Q: What does DFT (r2SCAN) give for Ti₂Zr₂N₃ (space group C2/m)?
A: The total magnetic moment per atom is 0.00 μ_B/atom.

Q: What does r2SCAN+rVV10 give for AgLaCa₂F₈ (space group I4/mmm) (remark: without LO-TO splitting)?
A: The highest-frequency Γ mode without LO–TO splitting is 426 1/cm.

Task: estimate the DFT (r2SCAN) result for MnInAlS4 (space group Pnma).
Answer: frequency of the lowest-lying optical mode 51 1/cm

Q: What does hybrid DFT (HSE06) give for Sr2CeO4 (space group Pbam)?
A: The formation energy from the elements is -3.11 eV/atom.